Simulation summary

| crystal | symmetry | method | result |
|---|---|---|---|
| Y2AlGe2 | P4/mbm | r2SCAN meta-GGA | average Bader volume of Y 16.4 Å³; average Bader volume of Al 18.4 Å³; average Bader volume of Ge 27.1 Å³ |
| potassium tetrachloromanganate(II) | P2_1/c | r2SCAN+U+rVV10 | average Bader volume of K 21.4 Å³; average Bader volume of Mn 14.0 Å³; average Bader volume of Cl 35.4 Å³ |
| Ti2MgScN | P4/mmm | r2SCAN meta-GGA | average Bader volume of Sc 12.9 Å³; average Bader volume of Mg 6.9 Å³; average Bader volume of Ti 22.5 Å³; average Bader volume of N 14.1 Å³ |
| C10H15N5O4 | P2_1 | r2SCAN+rVV10 | average Bader volume of C 7.1 Å³; average Bader volume of H 4.5 Å³; average Bader volume of O 15.9 Å³; average Bader volume of N 15.0 Å³ |
| NiCoY2Ge4 | Amm2 | r2SCAN meta-GGA | average Bader volume of Y 15.6 Å³; average Bader volume of Co 14.2 Å³; average Bader volume of Ni 14.6 Å³; average Bader volume of Ge 20.1 Å³ |
| Zn2VO9P2 | I4cm | r2SCAN+U | average Bader volume of Zn 10.1 Å³; average Bader volume of V 8.0 Å³; average Bader volume of P 2.8 Å³; average Bader volume of O 16.1 Å³ |
| Zr5Ir2Bi2 | Cmce | r2SCAN meta-GGA | average Bader volume of Zr 15.4 Å³; average Bader volume of Ir 28.1 Å³; average Bader volume of Bi 37.0 Å³ |
| In2Zn3Ag8 | P2/m | r2SCAN meta-GGA | average Bader volume of Ag 18.7 Å³; average Bader volume of Zn 14.4 Å³; average Bader volume of In 20.1 Å³ |
| Ga2Pt2ScCa | P-3m1 | r2SCAN meta-GGA | average Bader volume of Ca 14.1 Å³; average Bader volume of Sc 10.4 Å³; average Bader volume of Pt 28.4 Å³; average Bader volume of Ga 17.4 Å³ |
| RhBa | R-3m | r2SCAN+rVV10 | average Bader volume of Ba 44.8 Å³; average Bader volume of Rh 25.7 Å³ |
| Hf2PdCu3Al2 | P3m1 | r2SCAN meta-GGA | average Bader volume of Hf 14.2 Å³; average Bader volume of Pd 23.2 Å³; average Bader volume of Cu 17.7 Å³; average Bader volume of Al 9.6 Å³ |
| Pu2BaSe4 | Cmcm | r2SCAN+rVV10 | average Bader volume of Ba 27.4 Å³; average Bader volume of Pu 21.8 Å³; average Bader volume of Se 35.4 Å³ |